{"formula": "MgCd2ZnTe4", "sg": "I-4", "xc": "r²SCAN+rVV10", "BTE-calculated LTC along the a axis at 300 K using r2SCAN [W/m-K]": 4.85, "component of the lattice thermal conductivity tensor along b at 300 K (DFT-r2SCAN, BTE) [W/m-K]": 4.85, "κL along c at 300 K (r2SCAN-BTE) [W/m-K]": 4.43, "MFP below which phonons contribute 50% of κ_lat at 300 K (r²SCAN, BTE) [nm]": 199.1, "r2SCAN-BTE orientationally averaged lattice thermal conductivity at 300 K in the isotopically pure limit [W/m-K]": 4.77, "τ_4ph⁻¹/τ_tot⁻¹ for heat-carrying modes (r2SCAN-BTE, T = 300 K) [%]": 21.0}
{"formula": "Zr15VO32", "sg": "P1", "xc": "r2SCAN meta-GGA", "remark": "without LO-TO splitting", "highest-frequency Γ mode without LO–TO splitting [cm⁻¹]": 797}